H/Si(100)-(2×1) (1 ML, one H per dimer atom), surface Si atom (bonded to H and 2 Si; level with the adsorbate-free surface's top heavy atom) beside adsorbed atomic Cl, at a coverage of 0.85/nm² | r²SCAN+rVV10 (remark: a bond of the surface opens) | Si-H bond distance: 1.49 angstrom | r(Si-Si): 2.31 angstrom
bare β-Si3N4(0001), surface Si atom (bonded to H and 3 N; 0.2 Å below the adsorbate-free surface's top heavy atom; one of 2 alike) beside reacted GeH4 (split into GeH3 (on N and Si) and H (on Si)), coverage 0.67 per nm² | r²SCAN+rVV10 (remark: the surface is metastable, as it has a lower form; other products may be lower) | Si-H bond distance: 1.46 angstrom | minimum bond distance r_min(Si–N): 1.73 angstrom | maximum bond distance r_max(Si–N): 1.80 angstrom